CoCuIn [I4mm], at 8 GPa; HISS; volume: 13.1 Å³ per atom